{"formula": "a-InGaZnO4 (low density, 5.53 g/cc)", "case": "O atom (bonded to 2 In, 1 Ga and 1 Zn; 3.21 Å from the defect) at an O vacancy (charge 0; the missing O was bonded to 1 In, 1 Ga and 2 Zn; nearest metals In at 1.9 Å, Zn at 2.0 Å, Zn at 2.2 Å, Ga at 2.3 Å and Zn at 3.6 Å)", "xc": "HSE06 on r2SCAN geometries", "remark": "such values missed their lab check; a learned potential made the glass", "quadrupole coupling C_Q of ¹⁷O [MHz]": 4.66}